Simulation summary

Compound & Symmetry & Functional & Remark & Magnetic moment per atom [μ_B/atom] \\
\hline
Cl$_{6}$LaPbTl & P-6, no. 174 & r2SCAN+rVV10 & - & 0.00 \\
I$_{6}$PbSn$_{2}$ & R-3m, no. 166 & rev-vdW-DF2 & - & 0.00 \\
O$_{8}$Rb$_{2}$V$_{2}$Zr & P-3, no. 147 & r2SCAN & - & 0.00 \\
KSbF4 & P4/nmm & r2SCAN+rVV10 & - & 0.00 \\
Al$_{3}$Li & I4/mmm, no. 139 & r2SCAN & - & 0.00 \\
F$_{3}$HOSi & C222$_{1}$, no. 20 & r2SCAN+rVV10 & - & 0.00 \\
ReSTe & F-43m, no. 216 & r2SCAN & - & 0.00 \\
Sr2BiSbO6 & R-3 & r2SCAN & - & 0.00 \\
Be$_{4}$C$_{4}$LaLi & P4/mmm, no. 123 & r2SCAN & - & 0.00 \\
CdCsNbTe$_{4}$ & I-4, no. 82 & r2SCAN & - & 0.00 \\
H$_{5}$IrMg$_{2}$ & I4mm, no. 107 & r2SCAN & - & 0.00 \\
Ir$_{2}$NaSi$_{2}$ & I4/mmm, no. 139 & r2SCAN & - & 0.00 \\
Ag$_{2}$MoO$_{6}$Te & R3, no. 146 & r2SCAN & - & 0.00 \\
AgAuRb & P4/nmm, no. 129 & vdW-DF3-opt2 & - & 0.00 \\
Cd$_{6}$O$_{8}$Pd & Fm-3m, no. 225 & HSE06 & - & 0.00 \\
Na$_{2}$O$_{2}$Pt & Immm, no. 71 & r2SCAN & - & 0.00 \\
C$_{5}$ErNb$_{4}$ & P6$_{3}$/mmc, no. 194 & r2SCAN & 4f moments left out & 0.00 \\
Hg$_{17}$La$_{2}$ & R-3m, no. 166 & r2SCAN & - & 0.00 \\
Cl$_{4}$CsFPb$_{2}$ & I4/mcm, no. 140 & r2SCAN+rVV10 & - & 0.00 \\
IrLuP & Pnma, no. 62 & r2SCAN & - & 0.00 \\
hexagonal antiperovskite Ba$_{3}$NSb & - & r2SCAN+rVV10 & - & 0.00 \\
HgWO4 & C2/c & r2SCAN+D4 & - & 0.00 \\
Cd$_{2}$Y & P6/mmm, no. 191 & r2SCAN & - & 0.08 \\
BaLuZn2Ge2 & P-3m1 & r2SCAN & - & 0.00 \\
Ag$_{2}$YbZr$_{3}$ & P4/mmm, no. 123 & PBE & - & 0.00 \\
CsI$_{3}$ & R-3m, no. 166 & PBE & - & 0.00 \\
CaB2N2H10 & C2 & r2SCAN+rVV10 & - & 0.00 \\
GeLi$_{2}$O$_{4}$Zn & Pc, no. 7 & r2SCAN & - & 0.00 \\
Be$_{2}$HgTe$_{4}$Zn & I-4, no. 82 & r2SCAN+rVV10 & - & 0.00 \\
BBeW & I4$_{1}$md, no. 109 & r2SCAN & - & 0.00 \\
MnSiZr & Pnma, no. 62 & PBE & - & 0.00 \\
GePt$_{5}$Sn & P4/mmm, no. 123 & r2SCAN & - & 0.00 \\